Formula & System & Theory & Remark & Electron work function [eV] \\
\hline
(101̄0)-oriented 211 MAX phase Ta₂AlC surface & 5.3 Å thick film & r²SCAN & doubtful & 4.3 \\
Sc3Pt2Ga3 & (10-10) film, about 12 Å thick (on the ordered crystal's own axes), with Pd for the outermost Pt & BEEF-vdW & - & 3.7 \\